DFT-PBEsol run on cubic LiTiZn₂ (Fm3̄m), (110) slab finished: γ_surf = 1.54 J/m²
DFT (r2SCAN) run on tetragonal Co₂Ti₁₀N₅TeI₂ (P4̄m2) (remark: the magnetic order is undecided) finished: magnetization M = 0.06 μB per atom
DFT (r2SCAN) run on trigonal Sc₄Zr₂Tc₃Al₃ (P3̄m1) finished: mean atomic volume = 18.1 Å³/atom
r²SCAN, for the best-conducting or the mean polarisation run on monoclinic Be₁₂SiB₆ (Cm) finished: lowest plasmon excitation energy (polarization-averaged or polarized along the best-conducting direction) = 2.20 eV
DFT-PBEsol run on SrLa2Si2S2 (R-3m), (10-17) surface finished: γ_surf = 0.68 J/m²
strained cells' stresses (r²SCAN) run on Ag4CdSi2Te7 (C2), temperature: 600, bands: hse06, carriers: holes, doping: 19 finished: longitudinal elastic constant cl (input to AMSET) = 63 GPa
Boltzmann equation in r²SCAN, with Ac's mass set to 138.9 run on tetragonal LaAc₂BiThO₄Te (P4/nmm), temperature: 300, mass of: Ac, mass: 138.9 finished: orientation-averaged phonon thermal conductivity at room temperature from the Boltzmann transport equation using r²SCAN and a modified mass for one element = 5.69 W/(m·K), maximum directional κL at room temperature from the r2SCAN phonon Boltzmann transport equation with one element's mass modified = 7.60 W/(m·K), smallest principal component of the lattice thermal conductivity tensor at room temperature from the Boltzmann transport equation with r²SCAN and a modified mass for one element = 1.88 W/(m·K), ratio of maximum to minimum directional lattice thermal conductivity at room temperature from the Boltzmann transport equation with r2SCAN and an altered atomic mass for one element = 4.03, r2SCAN BTE isotope-pure κph at room temperature, averaged over directions, with one element assigned a different mass = 5.75 W/(m·K), mean fractional linewidth ⟨Γ/ω⟩ at room temperature from the phonon BTE (r2SCAN, one element assigned a different mass) = 1.74 %
Boltzmann equation in r²SCAN+U run on orthorhombic CuPdO₂ (Pmmm), temperature: 300 finished: mean fractional linewidth ⟨Γ/ω⟩ at room temperature from the r2SCAN+U phonon Boltzmann equation = 0.70 %, proportion of κ_lat due to intermode phonon tunnelling at room temperature (Boltzmann transport, r²SCAN+U) = 0.18 %
DFT-PBEsol run on Sc4Nb5C4N5 (P-3m1) finished: crystallographic density Dx = 6.41 g cm⁻³, ΔE vs. competing phases = 22 meV/atom, electronic DOS g(EF) = 0.27 per eV per atom
DFT (r2SCAN) run on rhombohedral Mg₂ZrSnO₆ (R3) finished: magnetization M = 0.00 μB per atom
r²SCAN+rVV10 run on rhombohedral CsNaSn₂Sb₂ (R3̄m) finished: mean atomic volume = 35.8 Å³/atom
DFT (r2SCAN) run on hexagonal SmN (P6₃mc) finished: static dielectric constant ε0 = 22.4
DFT (r2SCAN) run on monoclinic Ca₂Zr₇O₁₆ (C2/m) (remark: without LO-TO splitting) finished: top zone-centre optical mode = 782 1/cm
DFT (r2SCAN) run on NbW2 (I4/mmm) finished: mean atomic volume = 16.5 Å³/atom
DFT (r2SCAN) run on rhombohedral Tb₄YN₃ (R3̄m) finished: mean atomic volume = 19.7 Å³/atom
r²SCAN, harmonic run on cubic AcAlO₃ (Pm3̄m) finished: frequency of the lowest-lying optic mode at the Brillouin-zone centre (r²SCAN, imaginary taken as negative) = 179 1/cm, r2SCAN maximum zone-center phonon frequency without the nonanalytic correction = 591 1/cm, r2SCAN minimum phonon frequency ω_min over cell-doubling modes (< 0 if imaginary) = 84 1/cm, largest-magnitude imaginary frequency in the r2SCAN phonon spectrum (shown as negative, 0 if none) = 0 1/cm, phonon cutoff frequency from r2SCAN = 727 1/cm, average phonon frequency (r2SCAN) = 359 1/cm